compound & symmetry & theory & theoretical band gap [eV] \\
\hline
PuSeS & P21/c & DFT-HSE06 & 0.00 \\
Ca2LaSnN & P4/mmm & DFT-HSE06 & 0.00 \\
monoclinic Sr$_{2}$MnNbO$_{6}$ & No. 12 & DFT-HSE06 & 2.34 \\
Mn3CoSi4 & R3 & DFT-HSE06 & 0.00 \\
TaFe4Co & F-43m & DFT-HSE06 & 0.00 \\
orthorhombic Ba$_{3}$O$_{2}$(AsO$_{4}$) & No. 36 & DFT-HSE06 & 1.15 \\
C14H18Co2N2O14 & P-1 & DFT-HSE06 & 3.88 \\
triclinic C$_{12}$H$_{11}$N$_{3}$OS & No. 2 & r²SCAN+rVV10 & 2.08 \\
BaSc2Se4 & Pnma & DFT-HSE06 & 1.75 \\
tetragonal Mn$_{3}$NiPd$_{12}$ & No. 123 & DFT-r2SCAN & 0.00 \\
cubic CsBC$_{3}$ClF$_{9}$ & No. 198 & DFT-HSE06 & 8.40 \\
monoclinic Hf$_{2}$Cr$_{4}$Zn$_{3}$C$_{3}$ & No. 15 & DFT-r2SCAN & 0.00 \\